## a-HfO₂ with 6.7 OH nm⁻², one impact of a neutral 25 eV Ar atom, normal impact, in-plane distance from the aim point 1.81 Å for H (depth 0.8 Å) and 1.95 Å for O (depth 1.2 Å), sample at 0 K, depths referenced to the topmost host atom, negative outward
r2SCAN molecular dynamics results
remark: the total energy wasn't well conserved; one trajectory, not a mean; a learned potential made the glass
ΔPE at 1.2 fs: -0.01 eV
ΔPE at 7.1 fs: 0.07 eV
ΔPE at 13 fs: 0.51 eV
ΔPE at 19 fs: 1.37 eV
ΔPE at 25.1 fs: 1.71 eV
ΔPE at 31.2 fs: 2.93 eV